Computed values

Within r²SCAN+rVV10, Ba2PtSe (R-3m) is found to have an electron mass m* in the basal (ab) plane of 0.39 mₑ and an effective mass of electrons along the crystallographic c axis of 0.34 mₑ.
Within DFT-r2SCAN, RhRuF6 (R-3) is found to have an electron mass m* in the basal (ab) plane of 24 mₑ.
Mn3Fe2V(PO4)6 (P1) was studied in r²SCAN+U, where its electron mass 3° off the [1−10] direction equals 0.90 mₑ, its electron mass 5° off the [110] direction equals 1.1 mₑ and its electron effective mass me* at 2° from the (001) normal equals 31 mₑ.
Within DFT-r2SCAN, YSeF (yttrium fluoroselenide) (R-3m) is found to have an electron mass m* in the basal (ab) plane of 0.54 mₑ and an effective mass of electrons along the crystallographic c axis of 0.72 mₑ.